PET-OMat-S+D3(BJ) (machine-learned potential) gives orthorhombic O4SiZr [Cmmm, #65] a lowest optical phonon at the zone centre (negative if imaginary) of 121.5 cm⁻¹.